DFT results

Task: estimate the HSE result for ZrSn2S4Te2 (P-3m1, No. 164) (-1.5% uniaxial strain along [11-20]).
Answer: DOS near EF (about ±0.2 eV) 0.183 states/eV per atom